DFT results

## C4H4BrCsN2O3 [No. 14]
r2SCAN+rVV10 results
rms displacement at 298 K (H, a): 0.196 Å
rms displacement at 298 K (H, b): 0.203 Å
rms displacement at 298 K (H, c): 0.206 Å
rms displacement at 298 K (Br, a): 0.167 Å
rms displacement at 298 K (Br, b): 0.159 Å
rms displacement at 298 K (Br, c): 0.163 Å

## MnO6RhSr [No. 149]
r²SCAN results
rms displacement at 298 K (O, c): 0.100 Å
rms displacement at 298 K (O, perpendicular to c): 0.088 Å

## MgNiO6Ti2 [No. 146]
r2SCAN+U results
rms displacement at 298 K (Mg, c): 0.072 Å
rms displacement at 298 K (Mg, perpendicular to c): 0.071 Å
rms displacement at 298 K (Ni, c): 0.065 Å
rms displacement at 298 K (Ni, perpendicular to c): 0.064 Å
rms displacement at 298 K (Ti, c): 0.061 Å
rms displacement at 298 K (Ti, perpendicular to c): 0.060 Å

## Pd5B2 [C2/c]
r²SCAN results
rms displacement at 298 K (Pd, a): 0.079 Å
rms displacement at 298 K (Pd, b): 0.079 Å
rms displacement at 298 K (Pd, c): 0.074 Å
rms displacement at 298 K (B, a): 0.115 Å
rms displacement at 298 K (B, b): 0.091 Å
rms displacement at 298 K (B, c): 0.081 Å

## CoGaInO4 [No. 74]
r2SCAN+U results
rms displacement at 298 K (Ga, a): 0.061 Å
rms displacement at 298 K (Ga, b): 0.065 Å
rms displacement at 298 K (Ga, c): 0.063 Å
rms displacement at 298 K (O, a): 0.073 Å
rms displacement at 298 K (O, b): 0.073 Å
rms displacement at 298 K (O, c): 0.073 Å

## CdCsGdTe3 [No. 63]
r2SCAN+rVV10 results
rms displacement at 298 K (Cs, a): 0.149 Å
rms displacement at 298 K (Cs, b): 0.145 Å
rms displacement at 298 K (Cs, c): 0.188 Å
rms displacement at 298 K (Gd, a): 0.103 Å
rms displacement at 298 K (Gd, b): 0.136 Å
rms displacement at 298 K (Gd, c): 0.106 Å

## Ba2FeNbO6 [No. 194]
r2SCAN+U results
rms displacement at 298 K (Ba, c): 0.082 Å
rms displacement at 298 K (Ba, perpendicular to c): 0.078 Å
rms displacement at 298 K (Fe, c): 0.063 Å
rms displacement at 298 K (Fe, perpendicular to c): 0.072 Å
rms displacement at 298 K (Nb, c): 0.055 Å
rms displacement at 298 K (Nb, perpendicular to c): 0.057 Å

## AlGaSe4Sr [No. 125]
r2SCAN+rVV10 results
rms displacement at 298 K (Se, c): 0.096 Å
rms displacement at 298 K (Se, perpendicular to c): 0.107 Å

## AgHg2O4P [No. 55]
r²SCAN results
rms displacement at 298 K (Ag, a): 0.166 Å
rms displacement at 298 K (Ag, b): 0.109 Å
rms displacement at 298 K (Ag, c): 0.113 Å
rms displacement at 298 K (Hg, a): 0.135 Å
rms displacement at 298 K (Hg, b): 0.148 Å
rms displacement at 298 K (Hg, c): 0.082 Å

## CdNaO4V [No. 63]
r²SCAN results
rms displacement at 298 K (V, a): 0.076 Å
rms displacement at 298 K (V, b): 0.078 Å
rms displacement at 298 K (V, c): 0.080 Å
rms displacement at 298 K (O, a): 0.119 Å
rms displacement at 298 K (O, b): 0.109 Å
rms displacement at 298 K (O, c): 0.101 Å

## S2Sn [No. 166]
r2SCAN+rVV10 results
rms displacement at 298 K (Sn, c): 0.137 Å
rms displacement at 298 K (Sn, perpendicular to c): 0.079 Å
rms displacement at 298 K (S, c): 0.119 Å
rms displacement at 298 K (S, perpendicular to c): 0.094 Å

## IrLaO6Sr2 [No. 148]
r²SCAN results
rms displacement at 298 K (Sr, c): 0.113 Å
rms displacement at 298 K (Sr, perpendicular to c): 0.096 Å
rms displacement at 298 K (La, c): 0.078 Å
rms displacement at 298 K (La, perpendicular to c): 0.072 Å
rms displacement at 298 K (Ir, c): 0.062 Å
rms displacement at 298 K (Ir, perpendicular to c): 0.058 Å

## Zn5Al2S8 [I-4m2]
r²SCAN results
rms displacement at 298 K (Zn, c): 0.105 Å
rms displacement at 298 K (Zn, perpendicular to c): 0.104 Å
rms displacement at 298 K (Al, c): 0.089 Å
rms displacement at 298 K (Al, perpendicular to c): 0.094 Å
rms displacement at 298 K (S, c): 0.093 Å
rms displacement at 298 K (S, perpendicular to c): 0.094 Å

## F8K3Ta [No. 186]
r²SCAN results
rms displacement at 298 K (K, c): 0.137 Å
rms displacement at 298 K (K, perpendicular to c): 0.140 Å
rms displacement at 298 K (Ta, c): 0.115 Å
rms displacement at 298 K (Ta, perpendicular to c): 0.105 Å
rms displacement at 298 K (F, c): 0.161 Å
rms displacement at 298 K (F, perpendicular to c): 0.156 Å

## BLa3O9Te [No. 173]
r²SCAN results
rms displacement at 298 K (O, c): 0.094 Å
rms displacement at 298 K (O, perpendicular to c): 0.093 Å

## Ba3Bi2 [P-3m1]
r2SCAN+rVV10 results
rms displacement at 298 K (Ba, c): 0.151 Å
rms displacement at 298 K (Ba, perpendicular to c): 0.139 Å
rms displacement at 298 K (Bi, c): 0.127 Å
rms displacement at 298 K (Bi, perpendicular to c): 0.124 Å

## Na3LiZnTeO6 [C2]
r²SCAN results
rms displacement at 298 K (O, a): 0.079 Å
rms displacement at 298 K (O, b): 0.078 Å
rms displacement at 298 K (O, c): 0.079 Å

## CaGeO12S3 [No. 161]
r²SCAN results
rms displacement at 298 K (Ca, c): 0.099 Å
rms displacement at 298 K (Ca, perpendicular to c): 0.092 Å
rms displacement at 298 K (Ge, c): 0.071 Å
rms displacement at 298 K (Ge, perpendicular to c): 0.070 Å
rms displacement at 298 K (S, c): 0.080 Å
rms displacement at 298 K (S, perpendicular to c): 0.075 Å

## Ca2FN2 [No. 15]
r²SCAN results
rms displacement at 298 K (F, a): 0.091 Å
rms displacement at 298 K (F, b): 0.143 Å
rms displacement at 298 K (F, c): 0.098 Å

## B2O6SnZn [No. 148]
r²SCAN results
rms displacement at 298 K (Zn, c): 0.077 Å
rms displacement at 298 K (Zn, perpendicular to c): 0.075 Å
rms displacement at 298 K (Sn, c): 0.061 Å
rms displacement at 298 K (Sn, perpendicular to c): 0.055 Å
rms displacement at 298 K (B, c): 0.074 Å
rms displacement at 298 K (B, perpendicular to c): 0.063 Å

## ordered Ge0.5Si0.5 [No. 51]
r²SCAN results
rms displacement at 298 K (Ge, a): 0.080 Å
rms displacement at 298 K (Ge, b): 0.080 Å
rms displacement at 298 K (Ge, c): 0.079 Å
rms displacement at 298 K (Si, a): 0.079 Å
rms displacement at 298 K (Si, b): 0.081 Å
rms displacement at 298 K (Si, c): 0.079 Å

## MnP-type GeNi
r²SCAN results
rms displacement at 298 K (Ni, a): 0.070 Å
rms displacement at 298 K (Ni, b): 0.079 Å
rms displacement at 298 K (Ni, c): 0.073 Å
rms displacement at 298 K (Ge, a): 0.072 Å
rms displacement at 298 K (Ge, b): 0.070 Å
rms displacement at 298 K (Ge, c): 0.074 Å

## double perovskite MnMoO6Sr2 [No. 14]
r2SCAN+U results
rms displacement at 298 K (Mo, a): 0.062 Å
rms displacement at 298 K (Mo, b): 0.063 Å
rms displacement at 298 K (Mo, c): 0.064 Å
rms displacement at 298 K (O, a): 0.093 Å
rms displacement at 298 K (O, b): 0.099 Å
rms displacement at 298 K (O, c): 0.096 Å

## B2O4V [No. 15]
r2SCAN+U results
rms displacement at 298 K (V, a): 0.052 Å
rms displacement at 298 K (V, b): 0.056 Å
rms displacement at 298 K (V, c): 0.054 Å
rms displacement at 298 K (B, a): 0.061 Å
rms displacement at 298 K (B, b): 0.058 Å
rms displacement at 298 K (B, c): 0.055 Å